Computed values

1. orthorhombic magnesium germanium nitride: phonons at Γ and the response to a field (r2SCAN+rVV10) zero-frequency dielectric constant ε(0) given to AMSET 8.6, effective phonon energy for polar optical scattering 92 meV
2. YNi4In6 (P-6m2): DFT-r2SCAN K0 103 GPa